Calculated properties

ordered Ba2As0.5P0.5 [P4/mmm] was studied in MACE-MPA-0 (machine-learned potential) (remark: without LO-TO splitting), where its highest zone-center phonon frequency equals 157 cm⁻¹.
Within rVV10, SO2 [Aea2] (at 3 GPa) is found to have a lowest optical phonon at the zone centre (negative if imaginary) of 92.10 cm⁻¹.
Ti2MoPd [P4/mmm] was studied in HSE06 (remark: without LO-TO splitting), where its highest zone-center phonon frequency equals 306 cm⁻¹.
Within HSE06, SC16 GaAs (+2.25% biaxial strain in (111), no Poisson relaxation) is found to have a calculated band gap of 0.00 eV. As measured, unstrained GaAs (sphalerite, F-43m) has a band gap of 1.43 eV (at Γ).
Within r²SCAN, ordered In0.25Al0.75Sb [P-43m] (remark: without LO-TO splitting) is found to have a highest zone-center phonon frequency of 325 cm⁻¹.
ordered In0.75Al0.25Bi [R3m] (same cell size and shape as In3AlSb4) was studied in optB88-vdW, where its density of states within about 0.2 eV of the Fermi level equals 0.060 states/eV per atom.
CuKCl2 [I-42d] (+1.5% biaxial strain in (001), no Poisson relaxation) was studied in DD-RSH-CAM, where its calculated smallest direct gap equals 5.240 eV.
Within PBEsol, Cs2PbMnBr6 [P-3m1] is found to have a shear modulus (Hill average) of 4.67 GPa, a Young's modulus (Hill average) of 12.08 GPa, an elastic constant C11 of 20.27 GPa, an elastic constant C12 of 6.68 GPa, an elastic constant C13 of 2.94 GPa and an elastic constant C33 of 22.18 GPa.
Within PBEsol, RhIrCa [Imma] (same cell size and shape as SrIrRh) is found to have a density of states within about 0.2 eV of the Fermi level of 1.046 states/eV per atom, a Drude plasma energy (mean over directions) of 3.875 eV and a resistivity times mean free path, ρλ (mean over directions) of 12.71 10⁻¹⁶ Ω m².
V2HfBaO8 [P-3m1] (+1% isotropic strain within the (10-10) plane) was studied in LDA, where its volume equals 16.0 Å³ per atom.
Within rigid-ion Morse (force field), Gd2Si2O7 [C2/m] (P = 20 GPa) (remark: doubtful: it relaxed to a cell whose proportions differ from the given one's by over 8%) is found to have a lowest optical phonon at the zone centre (negative if imaginary) of 107.5 cm⁻¹.
ordered Hg0.375Zn0.625S0.625Se0.375 [P3m1] was studied in PBEsol, where its lowest optical phonon at the zone centre (negative if imaginary) equals 13.47 cm⁻¹.
Within BEEF-vdW, SnCa4As [P4/mmm] is found to have a lowest optical phonon at the zone centre (negative if imaginary) of 80.73 cm⁻¹.
ordered CaOBr0.25Cl0.75 [Cm] was studied in r2SCAN+D3(BJ), where its hole mass (harmonic mean over directions) equals 2.522 m_e, its highest zone-centre vibration of the computed cell equals 896.4 cm⁻¹ and its energy of mixing from CaOCl and CaOBr in the C2/m structure equals 0.869 meV/atom.
Within HSE06, Li3PSe4 [Pmn21] (P = 6 GPa) is found to have a calculated band gap of 2.96 eV.
Within vdW-DF-cx, ZrIrGe [P-6m2] (remark: without LO-TO splitting) is found to have a highest zone-center phonon frequency of 242 cm⁻¹.